Within DFT (LDA), ordered InTe₀.₅Se₀.₅ (space group No. 160) (-4.5% biaxial strain in the (0001) plane) is found to have an electron band mass of 0.07 m_0. Hf₂SrBaO₆ (space group No. 25) (at 3 GPa) was studied in DFT-PBEsol, where its electron band mass equals 0.45 m_0. When GaP (F-43m) is measured, the electron mass is 0.25 m_e (n-type, cyclotron mass, B along [100], pulsed-field cyclotron resonance). 2H-GaP (+2.4% uniaxial strain along [11-20]) was studied in DFT-PBE, where its electron band mass equals 0.17 m_0. Within DFT-PBE, MgBa₂F₆ (space group No. 164) is found to have an electron band mass of 0.50 m_0. Measurements on unstrained SnO2 (P42/mnm) find an electron mass of 0.3 m_e (density-of-states). Within DFT-PBEsol, anatase-type SnO₂ (+1.2% biaxial strain in the (001) plane) is found to have an electron band mass of 0.22 m_0. ordered AlSe₀.₇₅S₀.₂₅ (space group No. 156) was studied in DFT (LDA), where its electron band mass equals 0.57 m_0. Within DFT-PBE, Al₂Ga₅InP₈ (space group No. 8) is found to have an electron band mass of 0.15 m_0. CsNa₂S₃ (space group No. 38) was studied in PW91, where its electron band mass equals 0.51 m_0. A 2D sheet of MoSSe (+1% biaxial strain in its plane) was studied in vdW-DF-cx, where its electron band mass equals 0.52 m_0. Within MS2, InCuNa₂P₂ (space group No. 115) is found to have an electron band mass of 0.10 m_0. Within DFT-r2SCAN, PdCs₂Br₄ (space group No. 123) (remark: doubtful) is found to have an electron band mass of 1.17 m_0. ordered Si₀.₅Ge₀.₅O₂ (space group No. 14) (+0.75% biaxial strain in the (001) plane) was studied in DFT-r2SCAN, where its electron band mass equals 0.38 m_0.